First-principles data

KNaAgF6 in C2; r2SCAN; average spin moment per Ag atom including induced moments 1 μ_B
NaBa3MoO6 in C2/c, No. 15; r2SCAN+U; average spin moment per Mo atom including induced moments 1 μ_B
MoF5 in C2/c; r2SCAN+U+rVV10; average spin moment per Mo atom including induced moments 1 μ_B
VMnSi4 in C2/m, No. 12; r2SCAN; average spin moment per Mn atom including induced moments 0.67 μ_B